Simulation summary

Calculations on ScAl2InN4 [Cmmm] with DFT-PBE (remark: doubtful: the cell and its end members may not have kept one structure) yield an alloy formation enthalpy from the Cmmm parent compounds Sc3InN4 and Al3InN4 of 120.1 meV atom⁻¹.